Computed values

r2SCAN-D4//ωB97X-D3(BJ) run on dissociation of an isolated ZrCl4(C2H4) molecule into ZrCl3(C2H4) and Cl⁻ upon capture of a free electron (remark: not checked against measurements) finished: thermodynamic energy threshold E_thr at 0 K = 0.34 eV